Compound; Case; Theory; Bond length from Ti to the ligand's amide N [Å]; Shortest titanium–hydroxide bond length [angstrom]; Longest Ti–OH bond length [angstrom]; Ti–OH2 bond length [angstrom]
aqueous [Ti(H2NSO3)(OH)3(H2O)2]; "distorted octahedral, singlet, ligand bound by 1 amide N; ligand, in any protonation state: sulfamate"; B3LYP-D4/C-PCM with no outer waters; 2.539; 1.802; 1.824; 2.199